When a Co-for-Si substitution (Co_Si) in 4H-SiC (h configuration on the Si sublattice, M(q = 0) = 1 μ_B, M(q = -1) = 2 μ_B, with the q = -1 state metastable) is calculated with r²SCAN (remark: such values missed their lab check), the emission width at 0 K (electron capture at charge 0) is 0.37 eV and the emission width at 0 K (hole capture at charge -1) is 0.35 eV.
When W at an interstitial site (W_i) in wurtzite GaN (total magnetic moment 0 μB for q = +4 and 1 μB for q = +3, metastable configuration at q = +3) is calculated with HISS (remark: such values missed their lab check), the emission width at 0 K (hole capture at charge +3) is 0.42 eV.